Computed values

crystal & space group & case & method & remark & result \\
\hline
aniline adsorbed on bare diamond(100), with symmetric dimers (2×1) & - & 0.99 intact molecules per nm² & HSE06-D3//r2SCAN+rVV10 & the same calculation in r2SCAN+rVV10 missed its lab check & adsorption energy, defined as E(adsorbate/surface) − E(surface) − E(free adsorbate) -6.28 eV \\
Ag monomer on Cu(110) & - & - & transition-state theory on RPBE with r2SCAN+rVV10's prefactor & the same calculation in r2SCAN+rVV10 missed its lab check on barriers; the prefactor is assumed, and may be tenfold off & adatom-surface atom exchange rate per path at 25 °C 350000 s⁻¹; adatom-surface atom exchange rate per path at 100 °C 7.7e+06 s⁻¹; adatom-surface atom exchange rate per path at 250 °C 2.6e+08 s⁻¹; adatom-surface atom exchange rate per path at 400 °C 1.8e+09 s⁻¹ \\
pristine bixbyite Sc₂O₃(111) surface & - & reaction Sc* + Ga(CH3)3(g) → [1 Ga in Sc's place]* + Sc(CH3)3(g) at a top Sc atom (originally bonded to 5 O), surface area of 1.67 nm² per cell & r2SCAN+rVV10 & not checked against measurements & ΔE_rxn of the conversion 5.27 eV \\
rutile GeO2 & P42/mnm & Ni on Ge's site, net spin 0 μB at charge 0 and 1 μB at charge -1 & HISS & such values missed their lab check & 0 K emission peak width (FWHM) for capture of a CBM electron by the 0 charge state 0.67 eV \\
beta-Ga₂O₃ & - & oxygen-site vacancy paired with a nitrogen dopant on an oxygen site, at O sites with 3 Ga neighbors (average 1.91 Å) and 4 Ga neighbors (average 2.01 Å), spin moment 0 μB in the +1 charge state and 1 μB in the 0 charge state, with the +1 charge state in a metastable structure & DFT (r2SCAN) & one charge is never the lowest (negative U); one vibration describes it poorly; the host also self-traps holes; such values missed their lab check & PL FWHM (0 K, hole capture, initial charge 0) 0.45 eV \\
aqueous-phase scission of the silicon–germanium bond in Si(OH)₃-GeH₃ (a molecular model for SiGe) by the NH₂O⁻ ion & - & extra explicit waters: 3, etchant: 1 M, mechanism: associative & PBE0-D3(BJ)/SMD//B3LYP-D4 & this method missed its lab check & free energy of the product complex with respect to the isolated reactants at 25 °C -88.4 kJ/mol \\
W(110)/monoclinic HfO₂(010)/W(110) with an excess of 5.6 O atoms nm⁻² & - & O atom (bonded to 1 W at 1.99 Å and 2 Hf at 2.09 to 2.14 Å; 2.2 Å from the defect's centre; 2.1 Å into the monoclinic HfO2(010) from the electrode's outer plane) at an O vacancy (1.8 Å into the monoclinic HfO2(010) from the electrode's outer plane) in a stack & LAK ΔSCF on r2SCAN geometries & atoms' shifts narrowly missed their lab check; one small model of the interface; the shift's zero is unsure by a few tenths of an eV & O 1s BE shift (zero at the mean line of defect-free monoclinic HfO₂(010), 3–5.5 Å from the metal) -0.78 eV \\
SnO₂ model cluster Sn(OH)₃-OSn(OH)₃ at the third transition state of its tin–oxygen bond cleavage by H₃PO₄ in aqueous medium & - & 1 further explicit water, etchant at 1 mol/L, a path on which the metal first binds the new group; at this point: Sn-O breaks & B3LYP-D4/C-PCM & - & distance between the central Sn and the leaving O 3.204 Å; imaginary frequency magnitude 62 cm-1 \\
F-terminated m-HfO₂(-111) (18.3 F nm⁻²) & - & ligand transfer F* + SnCl2 → Cl* + SnFCl, which hands Cl to a top Hf atom (originally bonded to 5 F and 3 O), surface area of 1.31 nm² per cell & r2SCAN+rVV10 & the product has a lower form; the starting site has a lower form; the surface is metastable, as it has a lower form & r(Cl–Hf) for the newly formed bond, product 2.55 Å \\
YAG (Y3Al5O12) & Ia-3d & Re on Y's site & r2SCAN with HSE06 band edges & spin-orbit coupling matters here, and is left out; less sure for a partly filled d or f shell; the host's gap may be too narrow & (−1/−2) CTL above the VBM 5.73 eV; (−1/−2) CTL below the CBM 0.53 eV \\
gas-phase dissociative electron attachment e⁻ + La(NH2)(NMe2)2 → La(NMe2)2 + NH2⁻ & - & - & CCSD(T)//ωB97X-D3(BJ) & not checked against measurements & thermodynamic threshold (T = 0 K) 3.19 eV \\
O interstitial defect in the vicinity of the orthorhombic HfO₂(100)/a-SiO₂ interface & - & site in a-SiO₂ at 1.2 Å from interface no. 1, bound to 2 O in the +2 state and to 1 Hf plus 1 Si in the -2 state & HISS & one site in one model; not converged with the cell's size; the same calculation in HSE06 missed its lab check & (0/-2) charge transition level above the VBM of orthorhombic HfO₂ 3.10 eV \\
the gas-phase abstraction Al(N(CH3)2)3 + CH3 → Al(CH3NCH2)(N(CH3)2)2 + CH4 & - & - & ωB97M-V//ωB97X-D3(BJ) & - & Eckart tunneling coefficient of the highest-lying transition state at 100 °C 4.5; Eckart tunneling coefficient of the highest-lying transition state at 200 °C 2.5; Eckart tunneling coefficient of the highest-lying transition state at 300 °C 1.8; Eckart tunneling coefficient of the highest-lying transition state at 400 °C 1.5 \\
amorphous phase of In-Ga-Zn-O with 1:3:2 cation stoichiometry & - & O atom (bonded to 1 In, 1 Ga and 2 Zn; 2.93 Å from the defect) at interstitial H (charge -1; as a hydroxyl; nearest metals Ga at 2.4 Å, Zn at 2.4 Å, In at 2.7 Å, Ga at 3.0 Å and Ga at 3.0 Å) & DFT (r2SCAN) & such values missed their lab check; a learned potential made the glass; metals trap two of the electrons, and in HSE06 such forms are almost never as stable as charge +1 & ¹⁷O quadrupole coupling C_Q (eQV_zz/h) 3.70 MHz; EFG asymmetry parameter η 0.17 \\
a-In-Zn-O (cation ratio In:Zn = 5:1) & - & In atom (with a share of the trapped electrons; neighbours O at 2.13, 2.15, 2.34 and 2.54 Å; nearest metal In at 2.93 Å; 1.7 Å from the defect) at an O vacancy holding one H (charge -1; as H on metal; the missing O was bonded to 3 In; nearest metals In at 1.7 Å, In at 1.9 Å, In at 2.3 Å, Zn at 3.0 Å and In at 3.8 Å) & LAK ΔSCF on r2SCAN geometries & not checked against measurements; a learned potential made the glass; it may ionize in a larger cell; metals trap two of the electrons, and in HSE06 such forms are almost never as stable as charge +1; without the cell's charged background, about 0.2 eV higher per unit of positive charge & In 3d core-level shift (CLS) from the mean In binding energy in the pristine film -0.54 eV \\
reaction Mo((CH3)3CN)2(N(CH3)2)2* → Mo(CH3C(CH2)(CH3)N)((CH3)3CN)(N(CH3)2)2* + H* on Si-terminated tetragonal MoSi2(112) precovered with 3.6 I per nm² & - & in-plane cell area 1.65 nm² & RPBE//rev-vdW-DF2 & the barrier may be too high, as the path starts above the reactants' lowest state; it binds differently on the clean surface & transition-state destabilization relative to the clean surface, both energies referenced to the gas (positive = less stable) 2.26 eV \\
diamond cubic Si & - & substitutional indium atom paired with a substitutional gold atom, charge +1, spin 1/2, about Cs symmetry, nucleus: Si with 4 Si at 2.35 to 2.36 Å, 3.76 Å from the atom with the most spin & DD-PBE0 on HSE06 geometries & - & integrated spin magnetization in the atom's Voronoi volume 0.020 electrons \\
AlH(CH₃)(ads) on (Al,Rh)-terminated RhAl(110) with CH₃(ads) already present at 7.9 nm⁻² & - & in-plane cell area 1.01 nm² & rev-vdW-DF2 & the surface itself rearranges; the layer rearranges into a higher form than its reference, and a lower one may exist & net Bader charge of the adsorbate 0.87 e; ΔΦ (after minus before adsorption) -0.27 eV; wavenumber of the stiffest harmonic adsorbate mode 3009 cm-1 \\
α-cristobalite SiO2(101) with 4.9 single silanols per nm² & - & band of the scissor of CH2 bonded to C and Mo (one mode per cell) at the reacting site after the step O-MoCl4* + BEt3 → O-MoEtCl3* + BEt2Cl (earlier: MoCl5 binds at O-H and loses Cl as HCl), 1.6 nm² cell & r2SCAN+rVV10 & such values missed their lab check in r2SCAN+rVV10; the product may have lower forms & harmonic frequency 1444 cm-1 \\
a Si vacancy near the interface of pseudomorphic Si0.5Ge0.5 on Si(001) & - & 7.5 Å into the Si from interface 1, at a site bonded to 4 Si & hybrid DFT (HSE06) & one site in one model; one charge is only metastable; this method missed its lab check & defect transition level (+2/+1) above EV of Si₀.₅Ge₀.₅ -0.41 eV; energy from the +2/+1 defect transition level up to the Si₀.₅Ge₀.₅ CBM 1.15 eV; thermodynamic charge-state transition energy (+2/+1) from the top of the silicon valence band 0.10 eV; Ec − E(+2/+1), Si 1.02 eV; defect transition level (+1/0) above EV of Si₀.₅Ge₀.₅ -0.36 eV; energy from the +1/0 defect transition level up to the Si₀.₅Ge₀.₅ CBM 1.10 eV \\
hydroxylated α-Al2O3(0001), with 15.3 bridging OH per nm² & - & reaction O-H* + SiH2(NMe2)2 → O-SiH2(NMe2)* + HNMe2 (first ligand exchange), 1.37 nm² cell & r2SCAN+rVV10 & - & vacuum-referenced highest occupied level of the unreacted slab -5.57 eV; slab LUMO energy relative to vacuum before the reaction step -0.60 eV; position of the slab's highest filled level on the vacuum scale following the reaction and release of any volatile product -5.41 eV; slab LUMO energy relative to vacuum after the reaction step (any gaseous product removed) -0.60 eV \\
amorphous phase of In-Ga-Zn-O with 3:2:1 cation stoichiometry & - & In atom (bonded to 6 O at 2.12 to 2.64 Å), quenched structure 8, no defects & LAK on r2SCAN geometries & such values missed their lab check, which had only other elements; a learned potential made the glass & indium-115 quadrupolar coupling C_Q 207 MHz \\
oxygen vacancy with incorporated hydrogen near the interface between amorphous SiO₂ and the amorphous InGaZnO₄ beneath it & - & in the amorphous SiO₂, 1.5 Å away from interface 2 & TASK & one site in one model; shallow levels aren't counted; the passivant doesn't stay bonded at the defect; includes a wider rearrangement of the stack & stable charge state q at EF = EV (amorphous InGaZnO₄) 3 e; most stable charge state when EF lies at the CBM of a-InGaZnO₄ 1 e \\
a-Ga-Zn-O (cation ratio Ga:Zn = 5:1) & - & O atom (bonded to 2 Ga and 1 Zn; 3.82 Å from the defect) at interstitial H (charge -1; as a hydroxyl; nearest metals Ga at 2.3 Å, Ga at 2.5 Å, Ga at 2.6 Å, Zn at 2.7 Å and Ga at 2.9 Å) & HSE06 on r2SCAN geometries & such values missed their lab check; a learned potential made the glass; metals trap two of the electrons & ¹⁷O quadrupole coupling C_Q (eQV_zz/h) 5.16 MHz \\